Computed values

Ga3TeSe2 (Cm); PET-OMAD-S+D3(BJ) (machine-learned potential); average volume per atom: 24.6 Å³/atom
RbKZnO₂ (I4mm); PBEsol; average volume per atom: 21.3 Å³/atom
VTiCN (R3m), P = 7.5 GPa; r2SCAN; a-axis lattice constant: 2.940 Å; c lattice constant: 14.49 Å; volumetric mass density: 5.735 g/cm3; average nearest-neighbor distance ⟨d_NN⟩: 2.067 Å
B2NP (P-4m2), at 6 GPa; r2SCAN; wavenumber of the lowest-lying optical phonon at the Brillouin zone centre (negative if imaginary): 427.3 cm^-1; κ_l,avg (300 K): 130.8 W m⁻¹ K⁻¹; lattice thermal conductivity perpendicular to the c axis at 300 K: 130.9 W m⁻¹ K⁻¹; c-axis lattice thermal conductivity at 300 K: 130.4 W m⁻¹ K⁻¹; Tr(κ_L)/3 at 300 K with zero isotopic mass variance: 139.9 W m⁻¹ K⁻¹
MgSnP2O8 (C2/m); SevenNet-0 (machine-learned potential) (remark: without LO-TO splitting); highest optical phonon frequency at Γ: 1168 cm^-1
ZnMoO₄ (zinc molybdate) (P2₁/c); r2SCAN; ΔE_f: -1.94 eV/atom [experiment: ZnMoO4 (P-1): formation enthalpy -1139.7 kJ/mol]
TiNb3C2P2 (P3m1); HSE06; average volume per atom: 13.1 Å³/atom
Li2HgSiS2Se2 (Fmm2); PBEsol; average volume per atom: 21.8 Å³/atom